{"compound": "ZnSiSbAs", "space_group": "I212121", "method": "DFT-LDA", "mixing enthalpy with respect to I-42d ZnSiAs2 and I-42d ZnSiSb2 [meV/atom]": 32.49}